rev-vdW-DF2 predicts that a sheet of Ti2Sn3S4Se6 (Cm) (2 layers) has a calculated electronic band gap of 0.29 eV.
HSE06 gives a (100) slab of CaZn<sub>2</sub>Al<sub>2</sub> (about 8 Å thick, with silicon in place of the outermost aluminum) a calculated electronic band gap of 0.00 eV.